Compound & System & Functional & Average distance between the defect N atom and 2 neighboring C atoms [Å] & Total magnetic moment (spin contribution) [μ_B] \\
\hline
diamond (C) & N–Al defect pair (N_C–Al_C), defect charge -1, Cs point symmetry & r2SCAN & 1.411 & 1 \\